Task: estimate the r²SCAN result for tetragonal ScIn2Sn intermetallic (P4/mmm, no. 123).
Answer: absorption cross section per unit volume of a small sphere in water from 400 to 700 nm 13 μm²/μm³ and absorption cross section per unit volume of a small sphere in water from 700 to 1350 nm 3.4 μm²/μm³